* Al4P3As (space group Pm): r²SCAN Al-site bond length averaged over the 4 nearest neighbours 2.392 Å
* Cu1 F6 Li3 (space group Pna2_1): LAK magnetic moment 0.20 μB/atom
* Co1 Ge1 Ni1 Si1 (space group Pm), -0.8% axial strain in the [100] direction: MACE-MPA-0 (machine-learned potential) elastic strain energy 0.434 meV atom⁻¹, applied uniaxial stress (σ > 0 for tension) -1.417 GPa
* In2GaAlSe6 (space group Cm): MACE-MPA-0 (machine-learned potential) formation energy -0.56 eV/atom
* Ca1 Cr2 F8 (space group I422): PBE+U mean atomic volume 13.0 Å³ per atom
* Ag4 Au1 Cu1 Sn2 (space group Amm2), keeping the Ni4AuCuSn2 lattice: GGA-PBE DOS within ~0.2 eV of E_F 0.226 states/eV per atom
* Bi2 Li3 Sn2 (space group C2/m): GGA-PBEsol Sn-site bond length averaged over the 5 nearest neighbours 2.926 Å
* ordered Cd0.25Zn0.75Te (space group P3m1), biaxially strained by +2.4% in the (0001) plane: GGA-PBEsol calculated direct gap E_g,dir 0.856 eV
* Cs2 K2 Mn3 O5 (space group P-1): r²SCAN magnetic moment 0.00 μB/atom
* Ni2Si (space group Pnma): GGA-PBE (remark: doubtful: it includes the strain energy of another functional's geometry) formation energy -0.51 eV/atom [experiment: formation enthalpy = -132 kJ/mol (anti-PbCl2 type, low-temperature form, 298 K)]
* ordered AlAs0.5P0.5 (space group P3m1): GGA-PBE calculated band gap 1.71 eV
* S2 Se2 Ta1 W1 (space group P3m1): rev-vdW-DF2 crystal density 8.146 g/cm³, mean NN distance 2.490 Å, lattice constant a 3.310 Å, c-axis lattice parameter 12.61 Å, Ta-site bond length averaged over the 6 nearest neighbours 2.525 Å
* Li1 Sc1 (space group P4/nmm), 50% unlike-species pairs, P4/nmm ordering: LDA DOS within ~0.2 eV of E_F 1.362 states/eV per atom
* Ge1 Si3 Sn2 (space group Imm2), biaxially strained by +1% in the (001) plane: GGA-PBEsol mean atomic volume 25.2 Å³ per atom
* Ga4TeSe3 (space group P3m1), +1.5% shear strain between [1-100] and [0001]: LDA (remark: doubtful: the gap is so narrow that the bands may be inverted) electron effective mass m* 0.06 m_0
* F3 Li2 Na1 (space group P-3m1): LAK (remark: doubtful: it includes the strain energy of another functional's geometry) relative energy vs. P2/m ordering -23.30 meV atom⁻¹
* SrCaZr2O6 (space group P4/mmm): WC (remark: doubtful) harmonic mean of the directional hole effective masses 1.235 m_0
* ordered Sn0.25Ge0.5625Si0.1875 (space group Cm), -3% biaxial strain in (100), no Poisson relaxation: MACE-MPA-0 (machine-learned potential) elastic strain energy 22.66 meV atom⁻¹, mean in-plane stress σ_∥ (positive = tensile) -5.173 GPa
* Fe2 O6 Pb1 Sr1 (space group P4/mmm): LDA DOS within ~0.2 eV of E_F 0.325 states/eV per atom, spin polarization near the Fermi level -9.10 %, largest atomic spin magnetic moment 2.523 Bohr magnetons
* ordered Sn0.125Si0.375Ge0.5 (space group Cm), biaxially strained by -0.8% in the (001) plane: GGA-PBE mean atomic volume 23.4 Å³ per atom
* Al2 Cu1 Rh1 (space group P4/mmm), biaxially strained by +1% in the (001) plane: PET-OMAD-S (machine-learned potential) lowest optical phonon frequency at Γ (imaginary shown as negative) 133.0 1/cm
* Cl4 Cs1 Mn1 Rb1 (space group I4mm), magnetic moments reversed on every other (110) plane: r²SCAN calculated band gap 3.70 eV
* ordered In0.5Ga0.5P (space group P3m1), under +3% shear between [11-20] and [1-100]: GFN1-xTB (tight binding) elastic strain energy 2.206 meV atom⁻¹, tangential stress 0.997 GPa
* ordered Mg1.5Zn1.5P2 (space group P-43m): LDA calculated direct gap E_g,dir 0.439 eV